Computed values

SmIr₃B [Pm-3m], -0.75% biaxial strain parallel to (001)
functional: DFT (PBEsol)
DOS within ~0.2 eV of E_F: 2.010 states/eV per atom
DOS spin polarization near E_F: 74.70 %
largest single-site spin moment (m_max): 5.129 μ_B
strain energy: 2.523 meV/atom
average in-plane normal stress (+ tensile, − compressive): -3.655 GPa

Rb2CuPo2 [Ibam]
functional: DFT (PBEsol)
DOS within ~0.2 eV of E_F: 0.847 states/eV per atom